Simulation summary

Ti7Nb3Si6 in P-62m / rVV10 (remark: doubtful: it includes the strain energy of another functional's geometry) / formation enthalpy: -0.64 eV per atom
(110) rock salt InN surface, 9.8-Å-thick slab / LDA / computed energy band gap: 0.00 eV [experiment: InN (phase not stated): band gap = 0.7 eV (298 K, low doping, approximate)]
GeN<sub>4</sub>Si<sub>2</sub> in P2<sub>1</sub>/m / PBE+D3(BJ) / computed energy band gap: 3.70 eV
AlAs<sub>2</sub>In<sub>2</sub>P in Cm / PBEsol / a-axis length: 7.182 angstrom / unit-cell parameter b: 12.48 angstrom / cell length c: 4.140 angstrom / crystal density: 4.793 g/cm^3 / ⟨d<sub>NN</sub>⟩: 2.474 angstrom / average bond length from In to its 4 closest atoms: 2.600 angstrom
(11-20) ordered AlP<sub>0.75</sub>As<sub>0.25</sub> surface in R3m, 3.9-Å-thick slab / HSE06 / electron affinity (EA): 3.48 eV
TaNb2C3 in I4/mmm, (001) surface, 6.7 Å film / r2SCAN / D(E) averaged from about 0.2 eV below to about 0.2 eV above E<sub>F</sub>: 0.348 states/eV per atom
AsBr2ClSb2 in Pmn21, two-dimensional structure, 1 layer / PBE+D3(BJ) (remark: doubtful: the cell's symmetry or starting geometry may have kept it from a lower structure) / ⟨d<sub>NN</sub>⟩: 2.778 angstrom / out-of-plane distance between the outermost atoms: 7.693 angstrom / a-axis length: 4.140 angstrom / unit-cell parameter b: 8.805 angstrom
(110) L10 CoNi surface, 8.6-Å-thick slab / PBEsol / D(E) averaged from about 0.2 eV below to about 0.2 eV above E<sub>F</sub>: 1.328 states/eV per atom / near-E<sub>F</sub> spin polarization: -77.59 % / largest atomic spin magnetic moment: 1.893 μ_B
FeGaO<sub>3</sub> in R32, In<sub>Ga</sub>, 1/8 substitution / PBE (remark: not the ground state) / a-axis length: 5.142 angstrom / cell length c: 13.82 angstrom / average distance from the impurity site to the 6 nearest atoms: 2.175 angstrom / change in cell volume per atom: 1.869 %
(110) rock salt HRb surface in Fm-3m, 8.4-Å-thick slab / PBEsol / surface energy: 0.27 J m⁻²
N<sub>2</sub>SiZn in P3m1, Ge<sub>N</sub> (next to 3 Si and 1 Zn), 1/18 substitution / PBE (remark: doubtful) / net magnetic moment of the simulation cell (spin only): 0.279 μ_B / largest atomic spin magnetic moment: 0.021 μ_B
ordered Sn<sub>0.375</sub>Ge<sub>0.625</sub> in P-43m / SevenNet-l3i5 (machine-learned potential) / formation enthalpy: 0.01 eV per atom